Calculated properties

Ni₃Si in Pm3̄m, substitutional Mo on the Si site (Mo_Si), element-rich limits at μ_i = μ_i(pure element) or where a vacancy formation energy reaches zero, other compounds neglected by DFT (r2SCAN) (remark: not checked against measurements) -> solution energy of Mo under Ni-rich conditions, relative to bulk Mo 0.30 eV, solution energy of Mo under Si-rich conditions, relative to bulk Mo 2.04 eV
nitrided SiO₂/4H-SiC(112̄0), N atom (bonded to 1 H at 1.03 Å and 3 Si at 1.88 to 1.90 Å; bonded to the added H; 0.8 Å into the 4H-SiC from the interface) at interstitial H (charge +1; at the interface) in a stack by r2SCAN ΔSCF on HSE06 geometries (remark: atoms' shifts narrowly missed their lab check; one small model of the interface) -> N 1s chemical shift relative to the same atom in the absence of the defect 2.86 eV
reaction Mo(CH2CHCH2)Cp(CO)2* → Mo(cyclo[CCHCHCHCH])(CH2CHCH2)(CO)2* + H* on Mo(321) precovered with 1.8 (Cp) per nm², 1.67 nm² surface supercell by r2SCAN+rVV10//rev-vdW-DF2 (remark: the same calculation in rev-vdW-DF2 missed its lab check on clean surfaces' barriers; the clean surface was searched harder than the layer) -> transition-state energy relative to that on the clean surface, both referenced to the gas phase 0.52 eV
bare cubic TaN(100), distorted, surface N atom (bonded to 2 Ta, and to Si of the adsorbate; 0.9 Å above the adsorbate-free surface's top heavy atom) beside reacted SiH3 (split into SiH (on N and Ta) and 2 × H (on Ta)), coverage 0.65 per nm² by r2SCAN on r2SCAN+rVV10 geometries (remark: the thin slab distorts; the surface is metastable, as it has a lower form; other products may be lower) -> ground-state q_Bader(N) -1.72 e, net Bader charge of the core-ionized nitrogen atom, core-hole charge included -1.44 e
dicobalt hexacarbonyl tert-butylacetylene adsorbed on GaN(0001), with NH2 on three in four of the top Ga atoms and NH3 on the rest, coverage 0.95 per nm², intact by HSE06-D3//r2SCAN+rVV10 (remark: not checked against measurements; the slab has an unscreened polarization field) -> adsorbate binding energy E_b (more negative = stronger binding) -0.94 eV
Si(111), with one H on each top Si atom, etch step (*Si)3SiI + I2(g) → (*Si)2SiI2 + *SiI (I2 breaking the Si-Si back bond), 1.15 nm² cell by r2SCAN+rVV10 (remark: its k-points omit Γ, so the gap may be too wide) -> E_HOMO − E_vac of the slab before reaction -5.22 eV, energy of the lowest unoccupied state of the initial slab, referenced to vacuum -3.80 eV
Zr in P6₃/mmc, interstitial C (Cᵢ) diffusion, easiest diffusion direction, lying in (001) by PBEsol + harmonic transition-state theory on rescaled r2SCAN geometries and vibrations (remark: the same calculation in r2SCAN missed its lab check on diffusivities) -> common logarithm of the diffusion constant in m² s⁻¹ at 100 °C -32.6, common logarithm of the diffusion constant in m² s⁻¹ at 400 °C -20.7, common logarithm of the diffusion constant in m² s⁻¹ at 800 °C -15.2, activation energy for diffusion from the Arrhenius slope at 400 °C 1.98 eV, log10 of the diffusion pre-exponential factor D_0 (m²/s) at 400 °C -5.9
CoSi2 in Fm-3m, randomly placed Sn atoms on Si sites, 12.1 per 100 lattice sites, or 18% of the Si sites by LDA on PBEsol geometries -> density of states at the Fermi level 0.36 states/(eV atom)
the reaction Zr(CH3O)(MeCp)* → Zr(MeCp)* + CH3O* on Al-terminated D023-ZrAl3(110) by RPBE//rev-vdW-DF2 (remark: this method puts whole depositions too far uphill) -> reaction energy for separately adsorbed reactants and products -0.27 eV
In-Zn-O in the amorphous phase (In:Zn at. ratio 1:5), O atom (neighbours Zn at 1.96 Å (which has 4 O), Zn at 2.01 Å (4 O), Zn at 2.04 Å (4 O), In at 2.17 Å (3 O); 2.91 Å from the defect) at an O vacancy (charge 0; the missing O was bonded to 2 In and 2 Zn; nearest metals In at 1.7 Å, Zn at 1.9 Å, Zn at 2.1 Å, In at 2.9 Å and Zn at 3.2 Å), broadened by 1 eV, energy scale aligned to the experimental peak of ZnO by r2SCAN with a full core hole (remark: not checked against measurements; a learned potential made the glass; it may ionize in a larger cell) -> cross section at the 1st of 3 maxima in the O K-edge NEXAFS spectrum 0.95 Mb, oxygen K-edge photoabsorption cross section at peak 2 of 3 1.12 Mb, O K-edge XANES peak cross-section (peak 3 of 3) 0.43 Mb
α-cristobalite SiO₂(101) with 4.9 × 10¹⁴ Cl atoms/cm², recoil ejection of SiCl from the surface, single 39.05 eV recoil event, entire SiCl fragment knocked perpendicularly away from the surface, initially held by 3 Si–O bonds with its Si atom 1.88 Å lower than the highest atom, lateral cell area 1.63 nm², 0 K by r2SCAN molecular dynamics -> atomic-sphere magnetic moment of the SiCl group at t = 4.97 fs 0.00 μB, atomic-sphere magnetic moment of the SiCl group at t = 10.02 fs 0.00 μB, atomic-sphere magnetic moment of the SiCl group at t = 15.19 fs 0.36 μB, atomic-sphere magnetic moment of the SiCl group at t = 21.38 fs 0.15 μB, atomic-sphere magnetic moment of the SiCl group at t = 27.75 fs 0.01 μB, atomic-sphere magnetic moment of the SiCl group at t = 33.41 fs 0.00 μB
alpha-quartz GeO2 in P3121, Hf on Ge's site next to a vacancy of Ge, charge 0 by DFT (r2SCAN) -> O Bader charge (one atom, 0.9 Å from the defect center) -1.27 e, mean net Bader charge of 2 oxygen atoms located 2.5 Å from the center of the defect (algebraically lower of 2 site types there) -1.24 e, partial charge q from Bader analysis of one O atom 2.5 Å away from the defect center, the higher in signed value of 2 types there -0.10 e, Ge Bader charge (one atom, 2.6 Å from the defect center) 2.54 e, O Bader charge (one atom, 2.9 Å from the defect center) -1.27 e, O Bader charge Q_B (single atom, 3.4 Å from defect centre, 3rd highest value among 3 types there) -1.26 e
gaseous CuF(dmap), name: (1-dimethylamino-2-propoxo)fluorocopper by G0W0@ωB97X-D3(BJ)//ωB97X-D3(BJ) (remark: not checked against measurements) -> BE of occupied level 1 (levels counted from the highest, degeneracies grouped) 9.2 eV, BE of occupied level 2 (levels counted from the highest, degeneracies grouped) 9.4 eV, BE of occupied level 3 (levels counted from the highest, degeneracies grouped) 10.0 eV, BE of occupied level 4 (levels counted from the highest, degeneracies grouped) 10.6 eV, BE of occupied level 5 (levels counted from the highest, degeneracies grouped) 10.9 eV, BE of occupied level 6 (levels counted from the highest, degeneracies grouped) 11.5 eV
Ga-Zn-O in the amorphous phase (Ga:Zn at. ratio 2:1), Ga atom (bonded to 5 O; 3.97 Å from the defect) at an O vacancy (charge +2; the missing O was bonded to 2 Ga and 1 Zn; nearest metals Zn at 2.2 Å, Ga at 2.9 Å, Ga at 3.4 Å, Ga at 3.4 Å and Zn at 3.4 Å) by HSE06 on r2SCAN geometries (remark: such values missed their lab check; a learned potential made the glass; includes a lasting rearrangement of the glass) -> ⁷¹Ga quadrupolar coupling constant C_Q 18.3 MHz
HfO₂ in Pca2₁, F–Zr complex (F_O–Zr_Hf), most favourable atomic arrangement for each defect charge by hybrid DFT (HSE06) (remark: the supercell may bias an open shell's anisotropy; not checked against measurements) -> ΔE_f (q = 0) at a hydrostatic volume change ΔV/V_0 = -1.5% 73 meV, ΔE_f (q = 0) at a hydrostatic volume change ΔV/V_0 = +1.5% -70 meV, strain-induced shift in formation energy under -2% in-plane biaxial strain on (001), charge state q = 0 76 meV, strain-induced shift in formation energy under +2% in-plane biaxial strain on (001), charge state q = 0 -86 meV, formation energy change ΔE_form of the defect in charge state 0 (uniaxial stress ∥ [100], -1% strain) -4 meV, formation energy change ΔE_form of the defect in charge state 0 (uniaxial stress ∥ [100], +1% strain) 3 meV
the Nb vacancy on Si-terminated C40 NbSi2(10-12), ideal cut, lowest-energy termination by DFT-PBEsol (remark: not checked against measurements; may depend on the cell's size; may include the magnetism of the slab's underside; this ideal face wouldn't be stable in equilibrium) -> effective formation energy (stoichiometric bulk reference, 300 °C) 1.39 eV